Calculated properties

Formula	Case	Method	Remark	O 1s binding energy shift in the initial-state approximation, relative to the O mean in the pristine film [eV]	Initial-state ΔBE(O 1s) vs. the same atom without the defect [eV]
InGaZnO$_4$ (amorphous, low density, 5.53 g/cm³)	O atom (of a hydroxyl; neighbours Ga at 1.94 Å (which has 4 O), Zn at 1.98 Å (4 O); H at 1.000 Å; 1.0 Å from the defect) at interstitial H (charge -1; as a hydroxyl; nearest metals Ga at 2.3 Å, Zn at 2.4 Å, Zn at 2.7 Å, Ga at 2.8 Å and In at 2.9 Å)	r2SCAN	not checked against measurements; a learned potential made the glass; metals trap two of the electrons, and in HSE06 such forms are almost never as stable as charge +1; without the cell's charged background, about 0.2 eV higher per unit of positive charge; with the core hole its sign may differ	0.51	0.53
amorphous oxide with a metal composition of In:Ga:Zn = 1:1:4	O atom (bonded to 1 Ga and 3 Zn; 3.63 Å from the defect) at interstitial H (charge +1; as a hydroxyl; nearest metals Zn at 2.5 Å, Zn at 2.5 Å, Zn at 2.6 Å, Zn at 2.7 Å and Ga at 3.2 Å)	r2SCAN	not checked against measurements; a learned potential made the glass; without the cell's charged background, about 0.2 eV higher per unit of positive charge; with the core hole its sign may differ	0.54	0.12
amorphous In-Ga-Zn oxide (In:Ga:Zn = 3:1:1)	O atom (bonded to 2 In and 1 Ga; 3.14 Å from the defect) at interstitial H (charge +1; as a hydroxyl; nearest metals Ga at 2.6 Å, In at 2.6 Å, In at 2.6 Å, In at 3.0 Å and Zn at 3.2 Å)	r2SCAN	not checked against measurements; a learned potential made the glass; without the cell's charged background, about 0.2 eV higher per unit of positive charge; with the core hole its sign may differ	-0.27	0.19
amorphous oxide with a metal composition of In:Ga:Zn = 1:3:2	O atom (bonded to 2 In and 1 Zn; 2.55 Å from the defect) at an O vacancy (charge +2; the missing O was bonded to 1 In, 1 Ga and 1 Zn; nearest metals In at 2.2 Å, Ga at 2.5 Å, Zn at 2.7 Å, Zn at 3.0 Å and Ga at 3.8 Å)	r2SCAN	not checked against measurements; a learned potential made the glass; includes a lasting rearrangement of the glass; without the cell's charged background, about 0.2 eV higher per unit of positive charge; with the core hole its sign may differ	-0.39	0.15
amorphous oxide with a metal composition of In:Ga:Zn = 4:2:3	O atom (bonded to 2 In and 1 Ga; 3.28 Å from the defect) at an O vacancy holding one H (charge -1; as H on metal; the missing O was bonded to 3 In and 1 Zn; nearest metals In at 1.9 Å, In at 2.2 Å, In at 2.2 Å, In at 2.4 Å and Zn at 2.9 Å)	r2SCAN	not checked against measurements; a learned potential made the glass; it may ionize in a larger cell; metals trap two of the electrons, and in HSE06 such forms are almost never as stable as charge +1; without the cell's charged background, about 0.2 eV higher per unit of positive charge; with the core hole its sign may differ	0.17	-0.12
amorphous In-Zn-O with In:Zn = 1:3	O atom (bonded to 1 In and 3 Zn; 3.80 Å from the defect) at an O vacancy (charge +2; the missing O was bonded to 3 In and 1 Zn; nearest metals In at 2.0 Å, In at 2.2 Å, In at 2.6 Å, Zn at 2.8 Å and Zn at 2.9 Å)	r2SCAN	not checked against measurements; a learned potential made the glass; includes a lasting rearrangement of the glass; without the cell's charged background, about 0.2 eV higher per unit of positive charge; with the core hole its sign may differ	0.28	0.09
amorphous oxide with a metal composition of In:Ga:Zn = 2:1:1	O atom (bonded to 2 In and 1 Ga; 3.30 Å from the defect) at an O vacancy (charge 0; the missing O was bonded to 4 In; nearest metals In at 1.7 Å, In at 1.9 Å, In at 2.4 Å, In at 2.7 Å and In at 3.6 Å)	r2SCAN	not checked against measurements; a learned potential made the glass; with the core hole its sign may differ	-0.13	-0.12
amorphous In-Ga oxide (In:Ga = 1:1)	O atom (bonded to 2 In and 1 Ga; 3.28 Å from the defect) at interstitial H (charge -1; as H on metal; nearest metals Ga at 1.8 Å, In at 2.0 Å, In at 2.7 Å, In at 3.1 Å and In at 3.4 Å)	r2SCAN	not checked against measurements; a learned potential made the glass; usually not the lowest form at this charge; includes a lasting rearrangement of the glass; without the cell's charged background, about 0.2 eV higher per unit of positive charge; with the core hole its sign may differ	0.15	0.06